DFT results

Compound & System & Functional & Remark & IAO partial charge on W in the ground state [e] \\
\hline
a-HfO2-coated WSe2 monolayer & W atom (bonded to 5 Se at 2.49 to 2.53 Å and 2 W at 3.08 Å; 2.5 Å from the defect's centre; 3.2 Å into the monolayer WSe2 from the other interface) at a Se vacancy (charge 0; 1.6 Å into the monolayer WSe2 from the interface) in a stack & HSE06 on HSE06+D3(BJ) geometries & one small model of the interface & 0.32 \\